{"compound": "amorphous Si–La–Al–O–N (27.9 at.% Si, 8.5 at.% La, 4 at.% Al, 29.8 at.% O and 29.8 at.% N)", "method": "r2SCAN+rVV10", "remark": "a learned potential made the glass", "harmonic heat capacity (500 K) [J/(g K)]": 0.677, "harmonic heat capacity (600 K) [J/(g K)]": 0.718}
{"compound": "amorphous GeSiAsSe (atomic ratio Ge:Si:As:Se = 28:24:8:40)", "method": "r2SCAN+rVV10", "remark": "a learned potential made the glass", "harmonic heat capacity (500 K) [J/(g K)]": 0.372, "harmonic heat capacity (600 K) [J/(g K)]": 0.376}
{"compound": "amorphous Ti71Pb20Nb9 oxide", "method": "r2SCAN+rVV10", "remark": "a learned potential made the glass", "harmonic heat capacity (500 K) [J/(g K)]": 0.557, "harmonic heat capacity (600 K) [J/(g K)]": 0.576}
{"compound": "amorphous FeGeB (atomic ratio Fe:Ge:B = 71:6:23)", "method": "DFT-r2SCAN", "remark": "a learned potential made the glass", "harmonic heat capacity (500 K) [J/(g K)]": 0.501, "harmonic heat capacity (600 K) [J/(g K)]": 0.511}
{"compound": "amorphous In64Si20Zn16 oxide", "method": "r2SCAN+rVV10", "remark": "a learned potential made the glass", "harmonic heat capacity (500 K) [J/(g K)]": 0.487, "harmonic heat capacity (600 K) [J/(g K)]": 0.504}
{"compound": "amorphous As43Se57", "method": "r2SCAN+rVV10", "remark": "a learned potential made the glass", "harmonic heat capacity (500 K) [J/(g K)]": 0.317, "harmonic heat capacity (600 K) [J/(g K)]": 0.319}
{"compound": "amorphous B:H (56 at.% B and 44 at.% H, mass density 1.771 g cm⁻³)", "method": "r2SCAN+rVV10", "remark": "a learned potential made the glass; the glass is under strong stress", "harmonic heat capacity (100 K) [J/(g K)]": 0.198, "harmonic heat capacity (150 K) [J/(g K)]": 0.415, "harmonic heat capacity (200 K) [J/(g K)]": 0.707, "harmonic heat capacity (250 K) [J/(g K)]": 1.03, "harmonic heat capacity (300 K) [J/(g K)]": 1.34, "harmonic heat capacity (400 K) [J/(g K)]": 1.87}
{"compound": "amorphous FeMoB (atomic ratio Fe:Mo:B = 59:13:28)", "method": "DFT-r2SCAN", "remark": "a learned potential made the glass", "harmonic heat capacity (100 K) [J/(g K)]": 0.206, "harmonic heat capacity (150 K) [J/(g K)]": 0.300, "harmonic heat capacity (200 K) [J/(g K)]": 0.361, "harmonic heat capacity (250 K) [J/(g K)]": 0.401, "harmonic heat capacity (300 K) [J/(g K)]": 0.429, "harmonic heat capacity (400 K) [J/(g K)]": 0.461}
{"compound": "amorphous SbTeSe (atomic ratio Sb:Te:Se = 5:47:48)", "method": "r2SCAN+rVV10", "remark": "a learned potential made the glass", "harmonic heat capacity (100 K) [J/(g K)]": 0.193, "harmonic heat capacity (150 K) [J/(g K)]": 0.215, "harmonic heat capacity (200 K) [J/(g K)]": 0.225, "harmonic heat capacity (250 K) [J/(g K)]": 0.230, "harmonic heat capacity (300 K) [J/(g K)]": 0.233, "harmonic heat capacity (400 K) [J/(g K)]": 0.236}
{"compound": "amorphous GeTeSe (atomic ratio Ge:Te:Se = 46:41:13)", "method": "r2SCAN+rVV10", "remark": "a learned potential made the glass", "harmonic heat capacity (500 K) [J/(g K)]": 0.257, "harmonic heat capacity (600 K) [J/(g K)]": 0.258}
{"compound": "amorphous Al–Sr–K–O (28.2 at.% Al, 9.4 at.% Sr, 7.2 at.% K and 55.3 at.% O)", "method": "r2SCAN+rVV10", "remark": "a learned potential made the glass", "harmonic heat capacity (500 K) [J/(g K)]": 0.784, "harmonic heat capacity (600 K) [J/(g K)]": 0.817}
{"compound": "amorphous Al–Ca–P–O (21.5 at.% Al, 10.2 at.% Ca, 7.4 at.% P and 60.9 at.% O)", "method": "r2SCAN+rVV10", "remark": "a learned potential made the glass", "harmonic heat capacity (500 K) [J/(g K)]": 0.946, "harmonic heat capacity (600 K) [J/(g K)]": 0.995}
{"compound": "amorphous Zn–Sn–In–O (33.7 at.% Zn, 9 at.% Sn, 2.2 at.% In and 55.1 at.% O)", "method": "r2SCAN+rVV10", "remark": "a learned potential made the glass", "harmonic heat capacity (100 K) [J/(g K)]": 0.209, "harmonic heat capacity (150 K) [J/(g K)]": 0.299, "harmonic heat capacity (200 K) [J/(g K)]": 0.366, "harmonic heat capacity (250 K) [J/(g K)]": 0.415, "harmonic heat capacity (300 K) [J/(g K)]": 0.450, "harmonic heat capacity (400 K) [J/(g K)]": 0.492}
{"compound": "amorphous FeBP (atomic ratio Fe:B:P = 78:10:12)", "method": "DFT-r2SCAN", "remark": "a learned potential made the glass", "harmonic heat capacity (100 K) [J/(g K)]": 0.241, "harmonic heat capacity (150 K) [J/(g K)]": 0.339, "harmonic heat capacity (200 K) [J/(g K)]": 0.397, "harmonic heat capacity (250 K) [J/(g K)]": 0.431, "harmonic heat capacity (300 K) [J/(g K)]": 0.453, "harmonic heat capacity (400 K) [J/(g K)]": 0.478}
{"compound": "amorphous Si–Sr–Al–O–N (24.1 at.% Si, 14.8 at.% Sr, 3.4 at.% Al, 36.9 at.% O and 20.8 at.% N)", "method": "r2SCAN+rVV10", "remark": "a learned potential made the glass", "harmonic heat capacity (500 K) [J/(g K)]": 0.699, "harmonic heat capacity (600 K) [J/(g K)]": 0.736}
{"compound": "amorphous WSiN (atomic ratio W:Si:N = 24:36:40)", "method": "DFT-r2SCAN", "remark": "a learned potential made the glass; the alloy has partly unmixed", "harmonic heat capacity (500 K) [J/(g K)]": 0.358, "harmonic heat capacity (600 K) [J/(g K)]": 0.374}
{"compound": "amorphous Pb–Te–O (19 at.% Pb, 20.6 at.% Te and 60.3 at.% O)", "method": "r2SCAN+rVV10", "remark": "a learned potential made the glass", "harmonic heat capacity (500 K) [J/(g K)]": 0.305, "harmonic heat capacity (600 K) [J/(g K)]": 0.312}
{"compound": "amorphous Zn60Al40 oxide", "method": "r2SCAN+rVV10", "remark": "a learned potential made the glass", "harmonic heat capacity (500 K) [J/(g K)]": 0.696, "harmonic heat capacity (600 K) [J/(g K)]": 0.722}
{"compound": "amorphous GeS (atomic ratio Ge:S = 35:65)", "method": "r2SCAN+rVV10", "remark": "a learned potential made the glass", "harmonic heat capacity (100 K) [J/(g K)]": 0.273, "harmonic heat capacity (150 K) [J/(g K)]": 0.362, "harmonic heat capacity (200 K) [J/(g K)]": 0.419, "harmonic heat capacity (250 K) [J/(g K)]": 0.454, "harmonic heat capacity (300 K) [J/(g K)]": 0.476, "harmonic heat capacity (400 K) [J/(g K)]": 0.502}
{"compound": "amorphous FeTaB (atomic ratio Fe:Ta:B = 66:10:24)", "method": "DFT-r2SCAN", "remark": "a learned potential made the glass", "harmonic heat capacity (500 K) [J/(g K)]": 0.406, "harmonic heat capacity (600 K) [J/(g K)]": 0.414}
{"compound": "amorphous Sn–In–Zn–O (26.3 at.% Sn, 5.3 at.% In, 3.9 at.% Zn and 64.5 at.% O)", "method": "r2SCAN+rVV10", "remark": "a learned potential made the glass", "harmonic heat capacity (500 K) [J/(g K)]": 0.445, "harmonic heat capacity (600 K) [J/(g K)]": 0.460}
{"compound": "amorphous Nb–La–Ta–Si–O (23 at.% Nb, 2.4 at.% La, 2.4 at.% Ta, 1.8 at.% Si and 70.5 at.% O)", "method": "r2SCAN+rVV10", "remark": "a learned potential made the glass", "harmonic heat capacity (500 K) [J/(g K)]": 0.539, "harmonic heat capacity (600 K) [J/(g K)]": 0.559}
{"compound": "amorphous Ta–Ti–La–O (18.8 at.% Ta, 8 at.% Ti, 4 at.% La and 69.1 at.% O)", "method": "r2SCAN+rVV10", "remark": "a learned potential made the glass", "harmonic heat capacity (100 K) [J/(g K)]": 0.146, "harmonic heat capacity (150 K) [J/(g K)]": 0.215, "harmonic heat capacity (200 K) [J/(g K)]": 0.269, "harmonic heat capacity (250 K) [J/(g K)]": 0.309, "harmonic heat capacity (300 K) [J/(g K)]": 0.340, "harmonic heat capacity (400 K) [J/(g K)]": 0.380}
{"compound": "amorphous SiCN:H (13 at.% Si, 63 at.% C, 6 at.% N and 18 at.% H, mass density 2.643 g cm⁻³)", "method": "r2SCAN+rVV10", "remark": "a learned potential made the glass; the glass is under strong stress", "harmonic heat capacity (500 K) [J/(g K)]": 1.23, "harmonic heat capacity (600 K) [J/(g K)]": 1.38}
{"compound": "amorphous Si–B–O–N (29.3 at.% Si, 7.8 at.% B, 47.8 at.% O and 15.1 at.% N)", "method": "r2SCAN+rVV10", "remark": "a learned potential made the glass; the cells have voids", "harmonic heat capacity (500 K) [J/(g K)]": 1.01, "harmonic heat capacity (600 K) [J/(g K)]": 1.08}
{"compound": "amorphous Hf50Si24Ba15Ti11 oxide", "method": "r2SCAN+rVV10", "remark": "a learned potential made the glass", "harmonic heat capacity (500 K) [J/(g K)]": 0.408, "harmonic heat capacity (600 K) [J/(g K)]": 0.424}
{"compound": "amorphous As12Se88", "method": "r2SCAN+rVV10", "remark": "a learned potential made the glass", "harmonic heat capacity (500 K) [J/(g K)]": 0.312, "harmonic heat capacity (600 K) [J/(g K)]": 0.314}
{"compound": "amorphous Ti–Pb–O (23.1 at.% Ti, 15.4 at.% Pb and 61.5 at.% O)", "method": "r2SCAN+rVV10", "remark": "a learned potential made the glass", "harmonic heat capacity (100 K) [J/(g K)]": 0.174, "harmonic heat capacity (150 K) [J/(g K)]": 0.245, "harmonic heat capacity (200 K) [J/(g K)]": 0.299, "harmonic heat capacity (250 K) [J/(g K)]": 0.339, "harmonic heat capacity (300 K) [J/(g K)]": 0.368, "harmonic heat capacity (400 K) [J/(g K)]": 0.405}
{"compound": "amorphous W5B4N", "method": "DFT-r2SCAN", "remark": "a learned potential made the glass", "harmonic heat capacity (500 K) [J/(g K)]": 0.228, "harmonic heat capacity (600 K) [J/(g K)]": 0.235}
{"compound": "amorphous NiWBP (atomic ratio Ni:W:B:P = 42:35:15:8)", "method": "DFT-r2SCAN", "remark": "a learned potential made the glass", "harmonic heat capacity (100 K) [J/(g K)]": 0.138, "harmonic heat capacity (150 K) [J/(g K)]": 0.182, "harmonic heat capacity (200 K) [J/(g K)]": 0.208, "harmonic heat capacity (250 K) [J/(g K)]": 0.224, "harmonic heat capacity (300 K) [J/(g K)]": 0.235, "harmonic heat capacity (400 K) [J/(g K)]": 0.248}
{"compound": "amorphous ZrWBP (atomic ratio Zr:W:B:P = 69:19:7:5)", "method": "DFT-r2SCAN", "remark": "a learned potential made the glass", "harmonic heat capacity (500 K) [J/(g K)]": 0.242, "harmonic heat capacity (600 K) [J/(g K)]": 0.244}
{"compound": "amorphous Si–Y–O–N (26.9 at.% Si, 11.5 at.% Y, 42.5 at.% O and 19.1 at.% N)", "method": "r2SCAN+rVV10", "remark": "a learned potential made the glass", "harmonic heat capacity (500 K) [J/(g K)]": 0.744, "harmonic heat capacity (600 K) [J/(g K)]": 0.787}